Task: estimate the PET-OMAD-S (machine-learned potential) result for TiNbC$_{2}$ in P2/m, #10.
Answer: E$_{form}$ -0.82 eV atom⁻¹

Q: What does DFT-PBEsol give for a (10$\bar{1}$0)-oriented surface of wurtzite GaAs in P6$_{3}$mc, #186 (d$_{slab}$ = 14.1 Å)?
A: The EA is 4.29 eV.
As measured, GaAs (cubic, F-43m) has an electron affinity of 4.07 eV.

Q: What does HSE06@PBE give for a sheet of BiSbTe$_{3}$ in P2$_{1}$/m, #11 (2-layer-thick film)?
A: The EA is 4.17 eV.

Task: estimate the DFT-PBE result for a (010)-oriented surface of ordered W$_{0.5}$Mo$_{0.5}$GeSi in Cm, #8 (d$_{slab}$ = 9.8 Å).
Answer: electron work function 4.75 eV

Task: estimate the DFT-PBE result for Sn-site Ga (GaSn) in SnO$_{2}$ in P3$_{1}$21, #152 (Ga doping level: 11.1%).
Answer: calculated largest spacing between adjacent energy levels near the Fermi level 1.781 eV and calculated highest occupied to lowest unoccupied eigenvalue gap 0.060 eV
As measured, undoped SnO2 (rutile, P42/mnm) has a band gap of 3.62 eV (298 K).

Task: estimate the DFT-r2SCAN result for a neutral Ge-on-Si antisite (GeSi) in zinc-blende Si$_{0.5}$Ge$_{0.5}$ (supercell size: 32 atoms, chemical potential limit: Ge-rich).
Answer: ΔE$_{f}$ 0.02 eV

Q: What does EAM (force field) give for a (110)-oriented surface of TiCo in Pm$\bar{3}$m, #221 (d$_{slab}$ = 4.1 Å)?
A: The surface formation energy is 1.72 J m⁻².

Task: estimate the RPBE result for a (11$\bar{2}$0)-oriented surface of ordered In$_{0.5}$Al$_{0.5}$P$_{0.5}$As$_{0.5}$ in P3m1, #156 (d$_{slab}$ = 10.3 Å).
Answer: calculated lowest direct bandgap 1.444 eV

Task: estimate the SevenNet-l3i5 (machine-learned potential) result for a neutral Nb vacancy (VNb) in ordered Ta$_{0.5}$Nb$_{0.5}$N in Imm2, #44 (32-atom cell, chemical potentials of the pure elements).
Answer: ΔE$_{f}$ 3.22 eV

Task: estimate the DFT-PBEsol result for ordered Hf$_{0.5}$Ti$_{0.5}$GeSi in F222, #22.
Answer: cell parameter a 4.990 Å, cell length b 8.542 Å and c 8.831 Å

Q: What does r2SCAN+rVV10 give for GeBi$_{4}$Te$_{7}$ in P$\bar{3}$m1, #164?
A: The cell parameter a is 4.362 Å and the c is 24.25 Å.
When it is measured, a = 4.352 Å (hexagonal).

Q: What does DFT-r2SCAN give for Ti-site vanadium in La$_{2}$Ti$_{2}$O$_{7}$ pyrochlore (1 of 8 replaced)?
A: The cell parameter a is 10.42 Å, the average distance from the dopant site to its 6 nearest neighbors is 1.970 Å and the per-atom volume change ΔV/V$_{0}$ is -0.312 %.

Task: estimate the DFT-r2SCAN result for TaWC$_{2}$ in Pmm2, #25.
Answer: cell parameter a 2.857 Å, cell length b 2.979 Å and c 5.160 Å

Q: What does HSE06@PBE give for a (110) film of HgTe (~7 Å thick, outermost Te replaced by Se)?
A: The calculated energy band gap is 0.98 eV.

Task: estimate the DFT-r2SCAN result for a (100)-oriented surface of Hg$_{3}$SeTe$_{2}$ in I$\bar{4}$m2, #119 (d$_{slab}$ = 9.0 Å).
Answer: valence band maximum below the vacuum level 5.22 eV

Task: estimate the PBE+D3(BJ) result for a sheet of HfSSe in P3m1, #156 (2-layer-thick film).
Answer: valence band maximum below the vacuum level 5.70 eV

Task: estimate the EAM (force field) result for PtAu$_{2}$Cu$_{9}$ in P$\bar{3}$m1, #164 (remark: without LO-TO splitting).
Answer: highest phonon wavenumber at q = 0 (without LO–TO splitting) 243 cm-1

Q: What does PBE+D3(BJ) give for ScSb$_{3}$Se$_{2}$Te$_{4}$ in Pm, #6?
A: The hole effective mass (harmonic mean over directions) is 0.141 mₑ.

Task: estimate the DFT (LDA) result for YSc$_{5}$N$_{6}$ in P$\bar{3}$m1, #164.
Answer: cell parameter a 3.183 Å and c 15.60 Å

Q: What does PBEsol+D3(BJ) give for a sheet of InTe in R3m, #160 (2-layer-thick film) (remark: doubtful)?
A: The EA is 3.86 eV.

Q: What does DFT-PBEsol give for In$_{2}$Al$_{5}$AsSbP$_{5}$ in Cm, #8?
A: The calculated energy band gap is 0.80 eV.

Task: estimate the DFT-PBEsol result for Mg$_{3}$Li$_{2}$Au in P$\bar{3}$m1, #164.
Answer: crystallographic density D$_{x}$ 4.417 g/cm³, average nearest-neighbor distance 2.772 Å, cell parameter a 4.637 Å, c 5.727 Å, average nearest-neighbor distance around Au (CN = 8) 2.843 Å and average nearest-neighbor distance around Li (CN = 8) 2.852 Å

Task: estimate the DFT-PBE result for a (110)-oriented surface of TaNiSi in F$\bar{4}$3m, #216 (d$_{slab}$ = 6.0 Å).
Answer: calculated energy band gap 0.00 eV

Task: estimate the DFT-PBEsol result for ordered Al$_{0.75}$In$_{0.25}$P$_{0.5}$As$_{0.25}$Sb$_{0.25}$ in Pmm2, #25.
Answer: longitudinal sound speed in the polycrystalline material 5.460 km s⁻¹, isotropic aggregate V$_{S}$ 3.020 km s⁻¹ and Debye temperature Θ$_{D}$ from the average sound velocity 346.2 K